Computed values

SOGGA11-X run on Hg3Te2Se (Pm) (remark: doubtful: it includes the strain energy of another functional's geometry) finished: energy of mixing from HgSe and HgTe in the R3m structure = 11.41 meV/atom